First-principles data

the gas-phase protolysis PtF6 + HI → PtF5I + HF
functional: CCSD(T)//ωB97X-D3(BJ)
remark: the same calculation in ωB97M-V missed its lab check on transition metals' reaction enthalpies; strong spin-orbit coupling is left out
ΔH_rxn at 298 K: -214.7 kJ mol⁻¹

beta-Ga2O3, complex of S replacing O and Li replacing Ga (S_O–Li_Ga), charge +2, on the Ga site with 6 O at 1.94 to 2.07 Å and the O site with 4 Ga at 1.87 to 2.07 Å, atom: S with 2 O at 1.60 Å, 1 Li at 2.30 Å and 1 Ga at 2.41 Å, part of the defect
functional: HSE06 ΔSCF on r2SCAN geometries
remark: such values missed their lab check, which had only other elements
ΔE_B(S 2p) relative to S_O (q = 0): 5.31 eV

a-InGaZnO (In:Ga:Zn = 2:3:1), O atom (neighbours Ga at 1.87 Å (which has 4 O), In at 2.09 Å (4 O), In at 2.15 Å (5 O); 2.56 Å from the defect) at an O vacancy with one H 3.0 Å away (charge 0; as H on metal; the missing O was bonded to 2 In, 1 Ga and 1 Zn; the metals nearest to the vacant site are In at 1.9 Å, In at 2.0 Å, In at 2.6 Å, In at 2.9 Å and In at 3.4 Å)
functional: DFT-r2SCAN
remark: a learned potential made the glass; the structure isn't a minimum in HSE06; this form is never the stable one in HSE06
site-projected s spin magnetisation (PAW sphere): 0.007 electrons
p component of the local spin magnetization in the PAW sphere: 0.072 electrons

bare Ru(0001) surface, band of the Ru-C stretch of C bonded to O and Ru (one mode per cell) at the reacting site after the step Ni(CO)4 → Ni(CO)3* + CO*, 1.0 nm² per periodic cell
functional: DFT-PBEsol
remark: not checked against measurements; the product may have lower forms
infrared intensity I_⊥ (per cell, field perpendicular to the surface plane): 1.9 km/mol

O vacancy near the interface of a-HfO2 on ML WSe2, a-HfO2 side, 5.2 Å from interface 1, site with 4 Hf nearest neighbors
functional: HSE06+D3(BJ)
remark: one site in one model
total spin moment in charge state 0: 0.00 μB
nearest Hf–Hf spacing across the vacancy for q = 0: 3.23 angstrom

wurtzite AlN, complex of the N vacancy and Si replacing Al (V_N–Si_Al), charge -3, spin 1/2, about Cs symmetry, nucleus: N with 3 Al at 1.80 to 1.82 Å, 2.66 Å from the atom with the most spin, mean of 2 alike
functional: PBEsol on HSE06 geometries
remark: the sign means little, as η is near 1
e²Qq/h (¹⁴N): 0.19 MHz

a-GaZnO (Ga:Zn = 5:1), Ga atom (with a share of the trapped electrons; neighbours O at 1.83, 1.87 and 1.89 Å; nearest metal Ga at 2.32 Å; 4.73 Å from the defect) at an O vacancy holding one H (charge -1; as H on metal; the missing O was bonded to 3 Ga; nearest metals Ga at 1.8 Å, Ga at 1.8 Å, Ga at 2.5 Å, Ga at 3.4 Å and Ga at 3.7 Å)
functional: LAK on r2SCAN geometries
remark: such values missed their lab check; a learned potential made the glass; metals trap two of the electrons
C_Q (e²qQ/h) of ⁷¹Ga: -25.4 MHz
quadrupolar asymmetry parameter η_Q: 0.10

missing oxygen atom near the interface of o-HfO2(100) on a-SiO2, 1.8 Å into the orthorhombic HfO2 from interface 1, total charge 0, reaction: the O vacancy + H2 → 2 H on its cations
functional: r2SCAN+rVV10 + transition-state theory with a kT/h prefactor
remark: one path at one site in one model; an end point may not be fully relaxed; more than one step, with one saddle converged; not checked against measurements
lg(k_f/s⁻¹), ZPE-corrected, at 125 °C: 8.4
lg(k_f/s⁻¹), ZPE-corrected, at 400 °C: 10.5

a-InGaO (In:Ga = 1:5), O atom (bonded to 3 Ga at 1.81 to 2.06 Å), pristine structure from quench run 3
functional: LAK on r2SCAN geometries
remark: such values missed their lab check; a learned potential made the glass
¹⁷O quadrupole coupling constant (C_Q): 4.76 MHz

4H-SiC [P6_3mc], complex of vanadium replacing Si and Ge replacing Si, 4H polytype, charge +1, on the Si site with 4 C at 1.89 to 1.90 Å and the Si site with 4 C at 1.88 to 1.89 Å, atom: V with 4 C at 1.92 Å, part of the defect
functional: PBEsol ΔSCF on r2SCAN geometries
remark: such values missed their lab check, which had only other elements; less sure, as charge may have moved towards the hole
core-level V 2p binding-energy shift relative to vanadium (V, not a vacancy) on Si's site at charge +1: -0.03 eV

reaction Mo(C6H6)2* → Mo(cyclo[CCHCHCHCHCH])(C6H6)* + H* on Si-terminated tetragonal MoSi2(112) precovered with 3.6 N(CH3)2 per nm², slab cell with a surface area of 1.65 nm²
functional: harmonic transition-state theory on optB88-vdW//rev-vdW-DF2
remark: the same calculation in rev-vdW-DF2 missed its lab check on clean surfaces' barriers; the surface itself rearranges; may be too fast, as any rise to the separated fragments isn't counted
log10(k_1/s⁻¹), forward step, T = 200 °C: -3.0
log10(k_1/s⁻¹), forward step, T = 300 °C: -0.4
log10(k_1/s⁻¹), forward step, T = 400 °C: 1.5
log10 of the reactive sticking probability at 300 °C, assuming no blocking by the layer: -9.2

tetragonal Bi2O2Se [I4/mmm], (101) cleavage, anti-ThCr2Si2-type structure, cut between atomic planes 1.10 Å apart, with Bi outermost on both sides
functional: DFT-r2SCAN
remark: on a k-mesh that may miss the band edges
calculated energy gap E_g with the separation across the cleavage plane rigidly increased by 0.15 Å: 0.80 eV
calculated energy gap E_g with the separation across the cleavage plane rigidly increased by 0.3 Å: 0.72 eV
calculated energy gap E_g with the separation across the cleavage plane rigidly increased by 0.45 Å: 0.66 eV
calculated energy gap E_g with the separation across the cleavage plane rigidly increased by 0.6 Å: 0.62 eV
calculated energy gap E_g with the separation across the cleavage plane rigidly increased by 0.8 Å: 0.58 eV
calculated energy gap E_g with the separation across the cleavage plane rigidly increased by 1.05 Å: 0.57 eV

shorted capacitor of polar (Pca21) Hf0.5Zr0.5O2 (001) on Ti-ended TiN(111) and under RuAl(110), 8 cation planes thick, ordered alloy, rock-salt TiN and CsCl-type RuAl strained to fit the film, abrupt single-domain model, polarization counted from cubic fluorite
functional: PBEsol on r2SCAN+rVV10 geometries
remark: not checked against measurements; such voltages were far off in lab checks, mostly with the wrong sign
built-in bias V_bi (TE minus BE electron barrier, D = 0): 0.92 V

single Sc-for-Si substitution 3.3 Å under the mixed Ni–Si termination of NiSi(010), unit cell with b < a < c
functional: rev-vdW-DF2
height of Sc relative to the top atomic plane of the clean surface: -3.17 angstrom
displacement Δr of Sc from its nominal lattice site: 0.36 angstrom
distance from the scandium atom to its nearest nickel neighbor: 2.46 angstrom
distance from the scandium atom to its nearest silicon neighbor: 2.81 angstrom
Bader effective charge of Sc: 1.42 e
maximum atomic displacement d_max in the host: 0.51 angstrom

polar orthorhombic (Pca21) HfO2 with Sr on 6.25% of the cation sites and Mo on 6.25% of the cation sites, stress-free, one quasi-random Hf28Sr2Mo2O64 cell
functional: r2SCAN+rVV10
remark: not checked against measurements
lattice parameter a: 5.253 angstrom
unit-cell parameter b: 5.051 angstrom
c-axis lattice constant: 5.077 angstrom

bare (101) surface of anatase TiO2, ordered monolayer of the carboxylic acid C12H22O2 (R-COOH → RCOO* + H*, R = undec-10-enyl, H* on a surface anion), packing density 5.17 molecules/nm², 2 per supercell
functional: rev-vdW-DF2
number of gauche defects in the tails: 0 per cell
avg. no. of bonds to substrate: 1 per molecule
average length of the bonds between the molecule's oxygen and surface titanium: 1.95 angstrom

extra thallium atom in porous organosilicate glass (SiCOH) with a 2:3 methyl-to-Si ratio, charge +1, Fermi level at the gap centre, ⟨lowest-energy site⟩ averaged over the simulation cells
functional: HSE06 on r2SCAN geometries
remark: not checked against measurements; the glass is a bond-switching model
dissolution energy with respect to a free Tl atom: -1.70 eV

initially clean cubic TaN(100) after adsorption of 5.2 O atoms per nm², reaction H2O(g) → O(surface) + H2(g), 0.77 nm² slab cell
functional: RPBE//r2SCAN+rVV10
remark: not checked against measurements; a rebuilt layer, which a real surface needn't reach; the starting surface has a lower form
average ΔE of reaction over the coverage range from zero to the present coverage: -1.47 eV

cubic CoSi2 [Fm-3m], oxygen trapped by the cobalt vacancy, Co vacancy creation plus O insertion beside 2 Si, chemical potentials set by O2 gas and pure cobalt
functional: DFT-r2SCAN
remark: not checked against measurements
energy of solution ΔE_sol (ZPE not included): -0.16 eV
zero-point-corrected energy of solution ΔE_sol: -0.14 eV

α-cristobalite SiO2(101) surface with 4.9 single silanol groups per nm², band of the O-H stretch of weakly hydrogen-bonded OH bonded to Si (one mode per cell) at the reacting site after the step Y-O-H* + HfCl4 → Y-O-HfCl3* + HCl (earlier: YCp3 binds at O-H and loses Cp as CpH, then H2O replaces the grafted group's Cp with OH, releasing CpH (twice)), 1.6 nm² per periodic cell
functional: rev-vdW-DF2
remark: one OH had gained or lost an atom beforehand, which the equation doesn't show; the product may have lower forms
mean bond distance of the stretching bonds: 0.976 angstrom

interstitial O in a non-crystalline In-Ga-Zn mixed oxide (In:Ga:Zn = 1:1:2 by moles of metal), site whose q = 0 relaxed structure is a peroxide, cation distances 1.97 Å (Ga) and 2.05 Å (Ga) for one O, 1.92 Å (Ga) and 1.95 Å (Zn) for the other
functional: DD-PBE0
remark: a learned potential made the glass; not checked against measurements, and a related check on crystals missed; a single hole may be bound too weakly; one site in one model; includes a lasting rearrangement of the glass; a lower form of another sort isn't counted
effective U parameter (correlation energy): -1.19 eV

Ni substituting for Al at the Σ5 (310)[001] symmetric tilt grain boundary in RhAl with the CsCl structure, A = 0.84 nm² per solute
functional: RPBE
remark: not checked against measurements
impurity segregation energy at the most favourable site with respect to a substitutional lattice site in bulk RhAl (negative = exothermic): -0.32 eV

single interstitial Ru atom in a-As2Se3, E_F − E_VBM = E_g/2
functional: PBEsol on r2SCAN geometries
remark: the same calculation in r2SCAN missed its lab check; a learned potential made the glass; charge or spin leaves the guest in some cells; the guest binds to a flaw of the glass in some cells; this method may prefer other sites
preferred charge state: 0.00 e

product complex of the gas-phase protonolysis RhF6 + (CH3)3CNH2 → Rh((CH3)3CNH)F5 + HF, quartet state
functional: r2SCAN-D4//ωB97X-D3(BJ)
remark: not checked against measurements
ΔH_298 with respect to the isolated reactants: -191.6 kJ mol⁻¹